| Compound | Symmetry | System | Functional | Cauchy shear stress τ under 1.4% shear deformation [GPa] | Cauchy shear stress τ under 3.5% shear deformation [GPa] | Cauchy shear stress τ under 7% shear deformation [GPa] | Cauchy shear stress τ under 8.8% shear deformation [GPa] | Cauchy shear stress τ under 9.6% shear deformation [GPa] | Cauchy shear stress τ under 10.5% shear deformation [GPa] |
|---|---|---|---|---|---|---|---|---|---|
| Ag3Sn | Pmmn, #59 | Strukturbericht D0_a, b < c < a setting, shearing along [001] on (010), other stresses held at zero | RPBE | 0.34 | 0.81 | 1.41 | 1.60 | 1.66 | 1.68 |